Sn [I4/mmm] by DFT-PBEsol → mass density 5.328 g/cm^3, mean nearest-neighbour distance 2.824 angstrom, lattice parameter a 7.996 angstrom, lattice constant c 4.630 angstrom, average distance from the Sn site to its 4 nearest neighbors 2.839 angstrom [measured: Sn (white tin, I41/amd): density 7.3 g/cm³ (293 K)]